tetragonal Ca4As2O(001)/orthorhombic GeAsSe(001) stack by r2SCAN+rVV10 => work of separation 0.48 J/m², shortest distance across 3.09 Å, interface dipole -0.81 eV
trigonal Ba3MgNb2O9(11-20)/cubic InP(110) stack by r2SCAN+rVV10 => work of separation 0.97 J/m², shortest distance across 2.18 Å, interface dipole -1.31 eV
orthorhombic SrY2O4(001)/tetragonal InGaP2(100) [zincblende (110)] stack by r2SCAN+rVV10 => work of separation 0.82 J/m², shortest distance across 1.69 Å, interface dipole -1.83 eV
tetragonal Ga2AsP(112) [zincblende (110)]/cubic BP(110) stack by r2SCAN+rVV10 => work of separation 1.46 J/m², shortest distance across 2.04 Å, interface dipole -0.73 eV
cubic YAg(100)/hexagonal MoP(10-10) stack by r2SCAN+rVV10 => work of separation 3.89 J/m², shortest distance across 2.70 Å, contact potential -2.00 eV
rhombohedral Bi(0001)/cubic NiSi2(111) stack by r2SCAN+rVV10 => work of separation 0.70 J/m², shortest distance across 2.80 Å, contact potential -0.77 eV
cubic TaC(100)/hexagonal TaB2(10-12) stack by r2SCAN+rVV10 => work of separation 3.52 J/m², shortest distance across 2.13 Å, contact potential -0.50 eV
Pnnm PtO2(010) on R-3m Sr3V2O8(01-12) by r2SCAN+rVV10 => work of separation 1.59 J/m², shortest distance across 1.99 Å, interface dipole 2.41 eV
V(110) in contact with LaAlO3(10−14) by r2SCAN+rVV10 (remark: this method failed a lab check: a work of adhesion's change between two substrates) => work of separation 2.38 J/m², work of adhesion (at most twice the metal's surface energy) 2.38 J/m², contact angle 101 degrees
Im-3m K(110) on Pm-3m FeCo(110) by r2SCAN+rVV10 => work of separation 1.18 J/m², shortest distance across 3.08 Å, contact potential -2.58 eV
monoclinic AlWO4(20-1)/hexagonal WS2(0001) stack by r2SCAN+rVV10 => work of separation 0.32 J/m², shortest distance across 2.89 Å, interface dipole 0.67 eV
Au(001) in contact with MgO(001) by r2SCAN+rVV10 (remark: this method failed a lab check: a work of adhesion's change between two substrates) => work of separation 0.79 J/m², work of adhesion (at most twice the metal's surface energy) 0.79 J/m², contact angle 116 degrees [measured: Au on MgO: work of adhesion = 0.67 J/m² ((100) face, solid metal particles, ultrahigh vacuum, HRTEM particle shape)]
P63/mmc K3Bi(0001) on P-3m1 ZrS2(0001) by r2SCAN+rVV10 => work of separation 0.67 J/m², shortest distance across 3.08 Å, interface dipole -3.02 eV
cubic PrHg(100)/hexagonal YInO3(10-10) stack by r2SCAN+rVV10 (remark: this method failed a lab check: work of separation) => work of separation 2.72 J/m²
Fd-3m MgAl2O4(110) on Pm-3m SrTiO3(110) by r2SCAN+rVV10 => work of separation 2.73 J/m², shortest distance across 1.83 Å, interface dipole 0.51 eV
P21/c MoO2(10-1) on I-42m Cu2CdSnTe4(101) by r2SCAN+rVV10 (remark: this method failed a lab check: work of separation) => work of separation 0.75 J/m²